Computed values

1. hafnon (hafnium silicate), hafnium-site bismuth, charge 0, spin 1/2, about D2d symmetry, nucleus: Bi with 8 O at 2.21 to 2.35 Å, part of the defect and with the most spin: hybrid DFT (HSE06) (remark: the isotropic part lacks core polarization) ²⁰⁹Bi hyperfine tensor eigenvalue smallest in magnitude 35526 MHz, intermediate-magnitude principal value of the ²⁰⁹Bi hyperfine tensor 35526 MHz, principal hyperfine constant A of ²⁰⁹Bi with the greatest absolute value 35550 MHz
2. asymmetric-dimer Si0.5Ge0.5(100)-p(2×2) dosed from the pristine state to 9.8 adsorbed O per nm², periodic surface cell, 1.23 nm² in area: r²SCAN+rVV10 (remark: a rebuilt layer, which a real surface needn't reach; one random arrangement of the alloy; this method missed its lab check on level shifts) VBM of the upper half of the slab vs. vacuum -4.68 eV, lowest unoccupied state in the upper half of the slab, referenced to the vacuum level -3.74 eV
3. zero-bias junction of FE Hf0.5Zr0.5O2(001) (Pca2_1) with N-terminated TiN(111) on both sides, 8 cation planes thick, ordered alloy, rock-salt TiN strained to fit the film, abrupt single-domain model, polarization counted from cubic fluorite, with 1/2 O added and 1/2 H added for each outermost cation at its top interface, polarized away from the top interface: PBEsol with a finer k-mesh on r²SCAN+rVV10 geometries (remark: not checked against measurements; an electrode reconstructed; an electrode reconstructed in the reference capacitor; includes any change in the interface's reconstruction) reaction energy for hydroxylating the stoichiometric interface from O2 and H2 at 0 K, uncorrected -3.50 eV per OH added
4. the reaction Ru(cyclo[CH2CHCHCHCHCH])(CO)3* → Ru(CO)3* + cyclo[CH2CHCHCHCHCH]* on Ru(0001): harmonic transition-state theory on optB88-vdW//rev-vdW-DF2 (remark: the same calculation in rev-vdW-DF2 missed its lab check on barriers; a ligand is bound by another atom than usual; the saddle is mainly another motion than the bond's breaking) log₁₀(k_−1/s⁻¹), reverse step, per site with θ = 1 for each reacting adsorbate, T = 300 °C 3.9
5. the gas-phase protolysis VCl4 + HN(CH3)2 → V(N(CH3)2)Cl3 + HCl: PBE0-D3(BJ)//ωB97X-D3(BJ) (remark: the same calculation in ωB97M-V missed its lab check on activation energies) enthalpy of the doublet transition state relative to the separated reactants at 298 K 11.9 kJ/mol
6. reaction H2* → 2 H* on Al/Ir-terminated IrAl(110) precovered with 4.9 I per nm², slab area 1.02 × 10⁻¹⁴ cm² per cell: harmonic transition-state theory on optB88-vdW//rev-vdW-DF2 (remark: the same calculation in rev-vdW-DF2 missed its lab check on clean surfaces' barriers) log₁₀(k_−1/s⁻¹), reverse step, per site with θ = 1 for each reacting adsorbate, T = 300 °C -2.1, log₁₀ of the reaction probability per gas-surface collision at 300 °C, without blocking by the layer -11.4
7. added boron atom in amorphous Ti37Al27C36, in one cell, at the highest saddle of the easiest endless path, with nearby atoms Al 2.01, Al 2.03, Al 2.20, Al 2.29, Ti 2.29 Å away: DFT (r2SCAN) (remark: a learned potential made the glass) approximate volume change per added B atom 10.4 Å3, maximum atomic displacement in the host (occurring for Al) 0.87 Å
8. 4H-silicon carbide in No. 186, complex of silicon-site scandium and carbon-site boron, 4H polytype, charge -1, spin 1/2, on the hexagonal site of C and the quasi-cubic site of Si, about Cs symmetry, nucleus: Si with 3 C at 1.88 to 1.89 Å and 1 B at 1.91 Å, 1.91 Å from the atom with the most spin: hybrid DFT (HSE06) atomic spin population (Voronoi partitioning) 0.021 electrons, s contribution to the site's PAW-sphere spin magnetisation -0.003 electrons, integrated p spin density inside the atomic PAW sphere -0.004 electrons, N_d↑ − N_d↓ in the atom's PAW sphere 0.013 electrons